{"formula": "Be₆CdHgSe₈", "sg": "F4̄3m", "xc": "MACE-MPA-0 (machine-learned potential)", "remark": "without LO-TO splitting", "top zone-centre optical mode [1/cm]": 487}
{"formula": "CoAu₃", "sg": "I4/mmm", "xc": "HSE", "remark": "not the ground state", "net magnetic moment μ [μ_B/atom]": 0.61}
{"formula": "BaLi₄Sb₂", "sg": "R3̄m", "case": "shear strain of +4.5% between the [0001] and [112̄0] directions", "xc": "PBEsol+D3(BJ)", "calculated band gap Eg [eV]": 0.25}
{"formula": "Pt3O4", "sg": "Pm-3n", "xc": "r²SCAN", "calculated band gap Eg [eV]": 0.00}
{"formula": "HgScAlSe2Te2", "sg": "C2", "xc": "HSE", "calculated min. direct gap [eV]": 1.964}
{"formula": "CuInGeS4", "sg": "I-4", "xc": "r²SCAN", "c33 [GPa]": 64.70, "c44 [GPa]": 34.80, "νH": 0.281, "polycrystalline longitudinal elastic wave velocity vl [km s⁻¹]": 4.282, "S-wave velocity of the polycrystalline material [km s⁻¹]": 2.364, "Debye temperature from elastic constants [K]": 278.4}
{"formula": "WPt₅", "sg": "P6̄2m", "xc": "GGA-PBEsol", "density of states within about 0.2 eV of the Fermi energy [states/eV per atom]": 1.060}
{"formula": "In₄NP₂As", "sg": "I4̄2m", "xc": "HISS", "calculated band gap Eg [eV]": 0.65}
{"formula": "NaLiRaSnTe₄", "sg": "I4̄", "xc": "PET-MAD-S 1.6 (machine-learned potential)", "remark": "without LO-TO splitting", "top zone-centre optical mode [1/cm]": 290}
{"formula": "V₃Se₄Te₂", "sg": "P6̄m2", "xc": "HSEsol", "calculated band gap Eg [eV]": 0.00}
{"formula": "TaWMo₄CuIr", "sg": "Pmm2", "xc": "HSE", "average volume per atom [A^3/atom]": 15.2}
{"formula": "LaCoNiGa₅", "sg": "C2/c", "xc": "SevenNet-0 (machine-learned potential)", "S-wave velocity of the polycrystalline material [km s⁻¹]": 1.714, "Debye temperature from elastic constants [K]": 223.8}